LuAgSn in P-62m, #189
functional: r2SCAN
reflectance (λ = 450 nm): 51 %
reflectance (λ = 550 nm): 51 %
reflectance (λ = 633 nm): 49 %
reflectance (λ = 650 nm): 48 %

Cs4H2BrF in Imma, #74
functional: HSE06
calculated bandgap: 4.1 eV